Calculated properties

optB86b-vdW on r²SCAN geometries gives vacancy-mediated migration of Co in titanium monosilicide (Pnma, No. 62) (replacing silicon, paired with a silicon vacancy, with b < c < a) (remark: not checked against measurements; activation energies built on it missed their lab check) an Em along [010] of 2.68 eV, an upper bound on the barrier to 3D long-range migration, Em of 2.82 eV and a peak energy of the highest impurity–vacancy exchange step, measured from the most strongly bound impurity–vacancy pair of 1.08 eV. hybrid DFT (HSE06) gives interstitial Ga (Ga_{i}) diffusion in calcium fluoride (Fm-3m, No. 225) (path: the lowest for long-range travel, charge +3) (remark: depends on the cell's size; not checked against measurements) a migration barrier of 1.63 eV, a ΔVm (> 0 if the migration barrier rises under compression) of 14.0 Å³, a strain derivative of the migration barrier for biaxial strain in the (001) plane (tensile positive), minimum over orientations of -168 meV/%, a biaxial strain sensitivity of the activation energy for migration, (001) plane, tension positive, signed maximum over orientations of -56 meV/%, a minimum strain derivative of the migration barrier over orientations, uniaxial stress along [110] (tensile strain positive) of -174 meV/% and a maximum strain derivative of the migration barrier over orientations, uniaxial stress along [110] (tensile strain positive) of 87 meV/%. RPBE on r²SCAN geometries gives vacancy-mediated migration of Mg in pentatitanium trisilicide (P6_3/mcm, No. 193) (substitutional on the Ti site, paired with V_Ti) (remark: not checked against measurements; a structure wasn't relaxed in its final electronic state; activation energies built on it missed their lab check) an Em along [001] of 2.65 eV, an upper bound on the barrier to 3D long-range migration, Em of 3.11 eV and a peak energy of the highest impurity–vacancy exchange step, measured from the most strongly bound impurity–vacancy pair of 1.46 eV. RPBE predicts that diffusion of the pair of substitutional O and a vacancy on N sites along the Σ7 (21-30) twin boundary in WC-type TaN (remark: not checked against measurements) has an activation energy for migration along [0001] of 3.58 eV, an activation energy for migration along [4-510] of 4.69 eV, a minimum migration barrier over directions, relative to the bulk value of 0.06 eV and a migration barrier in the easiest direction minus the bulk's, plus the segregation energy of -3.90 eV. RPBE on r²SCAN geometries gives vacancy-mediated migration of Mo in IrAl (Pm-3m, No. 221) (substitutional on the Ir site, paired with V_Ir) (remark: not checked against measurements; a structure wasn't relaxed in its final electronic state; an upper bound; activation energies built on it missed their lab check) a migration barrier in all three dimensions of 4.43 eV and a peak energy of the highest impurity–vacancy exchange step, measured from the most strongly bound impurity–vacancy pair of 4.26 eV. RPBE on r²SCAN geometries gives vacancy-mediated migration of Co in Ru2Al3 (I4/mmm, No. 139) (substitutional on the Al site, paired with V_Al) (remark: not checked against measurements; an upper bound; activation energies built on it missed their lab check) a migration energy in the (001) plane of 0.89 eV, an upper bound on the barrier to 3D long-range migration, Em of 2.87 eV and a peak energy of the highest impurity–vacancy exchange step, measured from the most strongly bound impurity–vacancy pair of 0.42 eV. optB86b-vdW on r²SCAN geometries gives Cd migration by the vacancy mechanism in Nb4N3 (I4/mmm) (on Nb's site, paired with a vacancy of Nb) (remark: not checked against measurements; activation energies built on it missed their lab check) a migration energy in the (001) plane of 3.51 eV, an upper bound on the barrier to 3D long-range migration, Em of 4.03 eV and a peak energy of the highest impurity–vacancy exchange step, measured from the most strongly bound impurity–vacancy pair of 2.18 eV. DFT (r2SCAN) predicts that vacancy-mediated migration of Si in purple gold (Fm-3m, No. 225) (substitutional on the Al site, paired with V_Al) (remark: not checked against measurements; activation energies built on it missed their lab check) has a migration barrier in all three dimensions of 1.34 eV and a peak energy of the highest impurity–vacancy exchange step, measured from the most strongly bound impurity–vacancy pair of 1.34 eV. RPBE on r²SCAN geometries gives interstitial Sn (Sn_{i}) diffusion in hafnium diboride (P6/mmm, No. 191) (remark: not checked against measurements) a migration energy in the (001) plane of 3.05 eV, an upper bound on the barrier to 3D long-range migration, Em of 6.08 eV, an energy of the true interstitial relative to the lowest-energy configuration, in which it occupies a host site of 5.29 eV and an interstitial migration energy Em along a path that never takes a substitutional site of 0.91 eV. RPBE on r²SCAN geometries gives Mn migration by the vacancy mechanism in TiB2 (P6/mmm) (on Ti's site, paired with a vacancy of Ti) (remark: not checked against measurements; activation energies built on it missed their lab check) a migration energy in the (001) plane of 5.28 eV, an upper bound on the barrier to 3D long-range migration, Em of 8.31 eV and a peak energy of the highest impurity–vacancy exchange step, measured from the most strongly bound impurity–vacancy pair of 3.35 eV. hybrid DFT (HSE06) predicts that Zr migration by the vacancy mechanism in rutile GeO2 (P42/mnm) (path: the lowest for long-range travel along one line, on Ge's site, paired with a vacancy of Ge, charge -4) (remark: not checked against measurements) has a migration barrier of 3.32 eV. RPBE on r²SCAN geometries predicts that vacancy-mediated migration of Ti in palladium silicide (P-62m, No. 189) (substitutional on the Pd site, paired with V_Pd) (remark: not checked against measurements; activation energies built on it missed their lab check) has a migration energy in the (001) plane of 1.26 eV and a peak energy of the highest impurity–vacancy exchange step, measured from the most strongly bound impurity–vacancy pair of 1.26 eV. RPBE on r²SCAN geometries predicts that vacancy-mediated migration of Ca in niobium mononitride (P-6m2, No. 187) (substitutional on the Nb site, paired with V_Nb) (remark: not checked against measurements; a structure wasn't relaxed in its final electronic state; activation energies built on it missed their lab check) has a migration energy in the (001) plane of 2.93 eV, an upper bound on the barrier to 3D long-range migration, Em of 3.32 eV and a peak energy of the highest impurity–vacancy exchange step, measured from the most strongly bound impurity–vacancy pair of 1.00 eV. RPBE on r²SCAN geometries gives Si migration by the vacancy mechanism in RuTi (Pm-3m) (on Ti's site, paired with a vacancy of Ti) (remark: not checked against measurements; an upper bound; activation energies built on it missed their lab check) a migration barrier in all three dimensions of 2.51 eV and a peak energy of the highest impurity–vacancy exchange step, measured from the most strongly bound impurity–vacancy pair of 1.66 eV. DFT (PBEsol) predicts that diffusion of the Co vacancy along the Σ11 (113)[1-10] symmetric tilt grain boundary in fluorite CoSi2 (remark: not checked against measurements) has an activation energy for migration along [1-10] of 2.01 eV. PBEsol on r²SCAN geometries predicts that vacancy-mediated migration of Os in Ti2AlN (P6_3/mmc, No. 194) (substitutional on the Al site, paired with V_Al) (remark: not checked against measurements; activation energies built on it missed their lab check) has a migration energy in the (001) plane of 1.04 eV and a peak energy of the highest impurity–vacancy exchange step, measured from the most strongly bound impurity–vacancy pair of 1.04 eV. DFT (r2SCAN) predicts that Ga migration by the interstitial mechanism in HfC (Fm-3m) (remark: not checked against measurements) has a migration barrier in all three dimensions of 1.98 eV and a highest saddle-point energy along the Ga diffusion path relative to bulk Ga of 8.86 eV. RPBE on r²SCAN geometries gives vacancy-mediated migration of Pd in zirconium disilicide (Cmcm, No. 63) (on Zr's site, paired with a Zr vacancy, axes c < a < b) (remark: not checked against measurements; activation energies built on it missed their lab check) an Em along [100] of 3.29 eV, an upper limit of the migration energy within the (010) plane of 3.56 eV and a peak energy of the highest impurity–vacancy exchange step, measured from the most strongly bound impurity–vacancy pair of 3.29 eV. RPBE on r²SCAN geometries predicts that Ge migration by the interstitial mechanism in Mo2C (Pbcn) (axes a < c < b) (remark: not checked against measurements) has an Em along [001] of 1.04 eV, a migration barrier in all three dimensions of 2.05 eV and a highest saddle-point energy along the Ge diffusion path relative to bulk Ge of 5.92 eV. optB86b-vdW on r²SCAN geometries predicts that vacancy-mediated migration of Cd in scandium trialuminide (Pm-3m, No. 221) (substitutional on the Al site, paired with V_Al) (remark: not checked against measurements; activation energies built on it missed their lab check) has a migration barrier in all three dimensions of 0.94 eV and a peak energy of the highest impurity–vacancy exchange step, measured from the most strongly bound impurity–vacancy pair of 0.78 eV. RPBE gives diffusion of the substitutional Sn–V_Ni complex along the [1-10]-axis Σ3 (111) symmetric tilt grain boundary of NiAl (CsCl type) (remark: not checked against measurements; a path might leave an antisite behind; a lower path may exist) an activation energy for migration along [1-10] of 2.53 eV and an activation energy for migration along [11-2] of 2.53 eV. optB86b-vdW on r²SCAN geometries predicts that vacancy-mediated migration of Pd in niobium disilicide (P6_222, No. 180) (substitutional on the Si site, paired with V_Si) (remark: not checked against measurements; activation energies built on it missed their lab check) has an Em along [001] of 0.84 eV, an upper bound on the barrier to 3D long-range migration, Em of 1.17 eV and a peak energy of the highest impurity–vacancy exchange step, measured from the most strongly bound impurity–vacancy pair of 0.84 eV. RPBE on r²SCAN geometries gives vacancy-mediated migration of Fe in nickel disilicide (Fm-3m, No. 225) (substitutional on the Ni site, paired with V_Ni) (remark: not checked against measurements; activation energies built on it missed their lab check) a migration barrier in all three dimensions of 3.89 eV and a peak energy of the highest impurity–vacancy exchange step, measured from the most strongly bound impurity–vacancy pair of 3.89 eV. DFT (PBEsol) predicts that Cl migration by the interstitial mechanism in cubic BAs (F-43m) (path: the lowest for long-range travel, charge -1) (remark: not checked against measurements) has a migration barrier of 1.45 eV, a ΔVm (> 0 if the migration barrier rises under compression) of -0.9 Å³, a strain derivative of the migration barrier for biaxial strain in the (001) plane (tensile positive), minimum over orientations of -32 meV/%, a biaxial strain sensitivity of the activation energy for migration, (001) plane, tension positive, signed maximum over orientations of 99 meV/%, a minimum strain derivative of the migration barrier over orientations, uniaxial stress along [110] (tensile strain positive) of -35 meV/% and a maximum strain derivative of the migration barrier over orientations, uniaxial stress along [110] (tensile strain positive) of 132 meV/%. DFT (r2SCAN) predicts that vacancy-mediated migration of Os in Ni2Al3 (P-3m1, No. 164) (substitutional on the Ni site, paired with V_Ni) (remark: not checked against measurements; activation energies built on it missed their lab check) has a migration energy in the (001) plane of 2.92 eV, an upper bound on the barrier to 3D long-range migration, Em of 3.14 eV and a peak energy of the highest impurity–vacancy exchange step, measured from the most strongly bound impurity–vacancy pair of 2.92 eV. optB86b-vdW on r²SCAN geometries gives vacancy-mediated migration of Ag in tantalum diboride (P6/mmm, No. 191) (substitutional on the Ta site, paired with V_Ta) (remark: not checked against measurements; an upper bound; activation energies built on it missed their lab check) a migration energy in the (001) plane of 5.54 eV, an upper bound on the barrier to 3D long-range migration, Em of 7.83 eV and a peak energy of the highest impurity–vacancy exchange step, measured from the most strongly bound impurity–vacancy pair of 0.27 eV. PBEsol on r²SCAN geometries gives vacancy-mediated migration of vanadium in ditantalum nitride (P-31m, No. 162) (substitutional on the Ta site, paired with V_Ta) (remark: not checked against measurements; activation energies built on it missed their lab check) a migration energy in the (001) plane of 3.57 eV, an upper bound on the barrier to 3D long-range migration, Em of 3.89 eV and a peak energy of the highest impurity–vacancy exchange step, measured from the most strongly bound impurity–vacancy pair of 3.10 eV.